normal spinel magnesium orthostannate; r²SCAN; volume: 11.2 Å³ per atom
N3RbZr2 [P-3m1], temperature: 300, bands: hse06, carriers: electrons, doping: 19; r2SCAN's bands fitted to HSE06's (with spin-orbit coupling); band gap of the bands used, in HSE06 with spin-orbit coupling: 2.48 eV